First-principles data

1. clean TiN(100) surface, reaction Ru(tmm)(CO)3 → Ru(tmm)(CO)2* + CO* (Ru(tmm)(CO)3 = tricarbonyl(trimethylenemethane)ruthenium) at a full inhibitor layer of isopropanol (bound by iPrOH → C3H7O* + ½ H2; 5.0 per nm²), less one molecule per cell,, in-plane cell area 1.78 nm², pressure of the gas 10 Pa: transition-state theory on rev-vdW-DF2//r²SCAN+rVV10 (remark: not checked against measurements; from a constrained structure, not a true saddle; its electronic state is in doubt; the product can fall back, so it assumes a further step that takes 1 s; the top may be a constrained point on the way into the layer; with estimated vibrations) log10 of the net rate per site in s⁻¹ at 150 °C, ignoring competing reactions -21.5, log10 of the net rate per site in s⁻¹ at 250 °C, ignoring competing reactions -20.0, log10 of the net rate per site in s⁻¹ at 350 °C, ignoring competing reactions -19.0
2. amorphous HfO₂ surface with an OH density of 6.7 nm⁻², tetrakis(dimethylamido)hafnium adsorbed on a full inhibitor layer of 1,2-ethanedithiol (bound by ethanedithiol + OH* → C2H5S2* + H2O; 3.3 per nm²), supercell area of 1.19 nm²: r²SCAN+rVV10 (remark: not checked against measurements; one patch of a glass that a learned potential made) molecular adsorption energy (negative if bound) -0.86 eV